First-principles data

BLYP+D3(BJ) predicts that Al1 Ga1 O3 (Cm) (biaxially strained by +1% in the (100) plane) has a mean electron mass of 0.32 electron masses.
rev-vdW-DF2 predicts that B1 N1 (P-6m2) has a mean electron mass of 0.84 electron masses.